Simulation summary

crystal; symmetry; case; functional; energy relative to the Cm order with 33% unlike pairs [meV/atom]
Mg3HgZn2S6; P1; Cm order with 40% unlike pairs; DFT-PBEsol; 0.851